Simulation summary

DFT (r2SCAN) gives ScB12 on AlGaSb2(001) an interfacial energy σ of 1.16 J/m^2.
DFT (r2SCAN) predicts that MgPd/GaSb(110) has an interfacial energy σ of 0.49 J/m^2.
DFT (r2SCAN) predicts that ErSb on Ge(001) has an interfacial energy σ of 0.84 J/m^2.
DFT (r2SCAN) predicts that Y3Si5/6H-SiC(000-1) has an interfacial energy σ of 1.90 J/m^2.
DFT (r2SCAN) predicts that VSi2/Si(110), with Ge segregated at the interface has an interfacial energy σ of 1.61 J/m^2.
DFT (r2SCAN) predicts that Pd2As/3C-SiC(110) has an interfacial energy σ of 1.77 J/m^2.
DFT (r2SCAN) gives Zr2Ag/BP(001) an interfacial energy σ of 0.08 J/m^2.
DFT (r2SCAN) gives Rh/AlAs(001) an interfacial energy σ of -0.11 J/m^2.
DFT (r2SCAN) gives YCu2/InAlAs2(001) an interfacial energy σ of -0.73 J/m^2.
DFT (r2SCAN) gives ZrCu5/AlP(001) an interfacial energy σ of 0.71 J/m^2.
DFT (r2SCAN) predicts that Rh2Ge/AlN(0001) has an interfacial energy σ of 2.15 J/m^2.
DFT (r2SCAN) gives NbB/InGaP2(110) an interfacial energy σ of 1.08 J/m^2.